Calculated properties

| Crystal | Case | Functional | Remark | Transition-state energy relative to the separated reactants [eV] | Activation energy from the adsorbed state [eV] | Reaction energy to the adsorbed products, relative to the separated reactants [eV] | Overall reaction energy, separated reactants to separated products [eV] |
|---|---|---|---|---|---|---|---|
| amorphous SiO2 with 4.1 OH per nm² | reaction O-[C3H9Si]* + HfCp(OMe)3 → O-Hf(C5H5)(OMe)2* + [C3H9Si]OMe (HfCp(OMe)3 = (cyclopentadienyl)trimethoxohafnium) at a full inhibitor layer of (dimethylamino)trimethylsilane (bound by SiMe3(NMe2) + H* → SiC3H9* + C2H7N; 2.8 per nm²), 1.45 nm² cell | optB88-vdW//r²SCAN+rVV10 | not checked against measurements; one patch of a glass that a learned potential made; the slab has a lower form | 0.65 | 1.62 | -0.49 | -0.02 |